Simulation summary

HISS+SOC gives intermetallic Cu₃AuAl₄ [P4/mmm] (lattice fixed to that of Rh₃AuAl₄) a calculated Eg of 0.00 eV.

PBEsol gives In₂CdGeO₆ [R-3] (lattice fixed to that of CdIn₂SiO₆) a calculated Eg of 1.13 eV.